Calculated properties

The complex formed by sulfur on the oxygen site and sulfur on the oxygen site in alpha-quartz silica (space group No. 154) (q = +1, S = 1/2, approximately C2 symmetry) was studied in r2SCAN on HSE06 geometries, where its sum of O atomic spin populations equals 0.11 electrons, its sum of S atomic spin populations equals 0.87 electrons and its sum of Si atomic spin populations equals 0.02 electrons.

Within r2SCAN+rVV10//rev-vdW-DF2, an adlayer of CH on the Al termination of Ni₂Al₃(101̄1) (A = 1.21 nm²) (remark: not checked against measurements) is found to have an average formation energy per adsorbed species at 0.8 per square nanometre, relative to CH₄ and H₂ in the gas phase of 0.00 eV, an average formation energy per adsorbed species at 4.1 per square nanometre, relative to CH₄ and H₂ in the gas phase of 0.14 eV, an average formation energy per adsorbed species at 5.0 per square nanometre, relative to CH₄ and H₂ in the gas phase of 0.39 eV, an average formation energy per adsorbed species at 5.8 per square nanometre, relative to CH₄ and H₂ in the gas phase of 0.56 eV and an average formation energy per adsorbed species at 8.3 per square nanometre, relative to CH₄ and H₂ in the gas phase of 0.93 eV.

The complex formed by interstitial hydrogen and strontium on the hafnium site in HZO (HfZrO₄) (space group No. 7) (alloy with ordered site occupancies, energetically preferred defect structure taken separately for each charge) was studied in DD-r2SCAN (remark: not checked against measurements), where its ΔV_rel (q = -1, EF = EV) equals 14.8 Å^3, its relaxation volume of the defect with charge -1, electron chemical potential at the CBM equals 12.6 Å^3, its biaxial strain coefficient of the formation energy ((001) plane, tensile strain positive) in charge state -1, Fermi energy at the valence-band maximum equals -272 meV/% and its formation energy change per unit tensile strain under [100] uniaxial stress, q = -1, EF at the valence band maximum equals -60 meV/%.

Within HSE06 hybrid DFT, iridium on the hafnium site in hafnium oxide (HfO₂) (space group No. 29) (remark: spin-orbit coupling matters here, and is left out; less sure for a partly filled d or f shell; an unsure finite-size correction; the host's gap may be too narrow) is found to have a (5−/3−) transition level above the valence band of 4.99 eV and a (5−/3−) transition level below the conduction band of 1.11 eV.

Within r2SCAN+rVV10//rev-vdW-DF2, HCOOH* → CHOH* + O* on Ru(101̄5) precovered with 5.9 C₂H₅/nm² (A = 1.35 nm²) (remark: the same calculation in rev-vdW-DF2 missed its lab check on clean surfaces' barriers; the layer rearranges into a higher form than its reference, and a lower one may exist; the layer has a lower arrangement that the search missed; the search may have missed a lower arrangement of the layer) is found to have an energy barrier for the surface reaction from the adsorbed initial state of 1.02 eV.

Within r2SCAN on HSE06 geometries, Ti on Zr's site next to interstitial O in monoclinic ZrO2 (space group P21/c) (charge +1, spin 1/2, about C1 symmetry, nucleus: O with 3 Zr at 2.05 to 2.15 Å and 1 O at 2.36 Å, 2.36 Å from the atom with the most spin) (remark: in a test radical the isotropic part was over 25% off the all-electron value) is found to have an isotropic hyperfine parameter a for ¹⁷O of -22.8 MHz and a ¹⁷O anisotropic HFCC A_aniso (A∥ = A_iso + 2A_aniso) of -15.3 MHz.

Within PBE0-D3(BJ)/SMD//B3LYP-D4 with no outer waters, the aqueous conversion of [Cu(C6H15NO3)(H2O)]²⁺ (trigonal bipyramidal, doublet, ligand bound by 3 alcohol OH and 1 amine N, protonated at coordinated alcohol O ×3) to [Cu(C6H15NO3)(H2O)2]²⁺ (octahedral, doublet, ligand bound by 3 alcohol OH and 1 amine N, protonated at coordinated alcohol O ×3) (balanced by liquid water; ligand, in any protonation state: triethanolamine) (remark: not checked against measurements; a structure keeps a stray imaginary mode) is found to have a Gibbs energy change under standard-state conditions at 25 °C of 4.2 kJ mol⁻¹.

Within TASK on r2SCAN+rVV10 geometries, the W/o-Hf₀.₅Zr₀.₅O₂/W stack in short circuit ((001)-oriented Pca2_1 film, (110)-oriented metal) (8 cation planes, ordered cation sublattice, film's in-plane lattice imposed on bcc W, abrupt monodomain model, P taken from the cubic fluorite reference, top-interface N excess of 1/2 per topmost cation) (remark: not checked against measurements; such voltages were far off in lab checks, mostly with the wrong sign) is found to have a Vbi at D = 0 (top electron barrier minus bottom) of 0.06 V.

Within PBE0-D3(BJ)//ωB97X-D3(BJ), In(CH₃)₃ + GeH₂ → In(GeH₂CH₃)(CH₃)₂ (insertion, gas phase) is found to have a 298 K reaction enthalpy of -223.8 kJ mol⁻¹.

Within transition-state theory on RPBE//r2SCAN+rVV10, the reaction NH3 → NH2* + H* (dissociative adsorption) on clean Ta(110) (surface supercell of 1.23 nm²) (remark: r2SCAN+rVV10 missed its lab check on barriers) is found to have a log k (base 10, s⁻¹) referenced to the adsorbed state, T = 100 °C of 2.5, a log k (base 10, s⁻¹) referenced to the adsorbed state, T = 200 °C of 4.5, a log k (base 10, s⁻¹) referenced to the adsorbed state, T = 300 °C of 5.9 and a log k (base 10, s⁻¹) referenced to the adsorbed state, T = 400 °C of 6.8.

Palladium on the tungsten site in tungsten trioxide (WO₃) (space group No. 14) was studied in HSE06 hybrid DFT (remark: the carriers may be the host's own; a charge may not be stable; a further charge may be stable), where its highest stable charge q equals 2 e.

Within PBEsol ΔSCF on r2SCAN+rVV10 geometries, a C atom (in C2H6Ga; bonded to 3 H and Ga; C-Ga 1.97 Å) of reacted GaMe3 (split into C2H6Ga (on O) and CH3 (on Ga)) on clean β-Ga₂O₃(010) slab (θ = 0.73 nm⁻²) (remark: not checked against measurements; the surface is metastable, as it has a lower form; other products may be lower) is found to have a C 1s core-level shift relative to C bonded to 3 H and Ga in gas-phase GaMe3 of 0.27 eV.

The removal of one surface atom as GaBr3(g) on HBr-covered GaN(101̄0) (4.1 HBr/nm², initially bare) (cell area 0.99 nm²) was studied in r2SCAN+rVV10 (remark: not checked against measurements; an upper bound), where its energy cost of removal at the easiest site found, with any ligands abstracted from the surface equals 9.03 eV.

Within r2SCAN meta-GGA, an O atom (bonded to 1 In and 2 Ga; 3.80 Å from the defect) at interstitial H (charge -1; as H on metal; nearest metals In at 1.9 Å, In at 2.0 Å, Ga at 2.7 Å, In at 3.1 Å and Zn at 3.2 Å) in amorphous phase of In-Ga-Zn-O with 2:3:1 cation stoichiometry (remark: not checked against measurements; a learned potential made the glass; usually not the lowest form at this charge; includes a lasting rearrangement of the glass; without the cell's charged background, about 0.2 eV higher per unit of positive charge; with the core hole its sign may differ) is found to have an initial-state oxygen 1s core-electron binding energy minus its mean value in the film without defects of 0.21 eV and an initial-state oxygen 1s core-electron binding energy minus that of the same atom without the defect of -0.12 eV.

Within r2SCAN+rVV10//rev-vdW-DF2, the Al(CH₃)₂Cl* fragmentation step giving Al(CH₃)Cl* + CH₃* on a RuAl(110) slab with an Al/Ru mixed termination (remark: this method puts whole depositions too far uphill; the slab's lower magnetic state isn't used) is found to have an energy of reaction with all species adsorbed separately of -0.26 eV.

Within HSE06 hybrid DFT, titanium-doped tetragonal-phase Hf₀.₂₅Zr₀.₇₅O₂ (P42/nmc), doping level 3.12% of cation sites (σ = 0, single SQS configuration, Zr₂₄Hf₇TiO₆₄) (remark: not checked against measurements) is found to have a theoretical VBM–CBM gap (counting any defect levels) of 5.3 eV.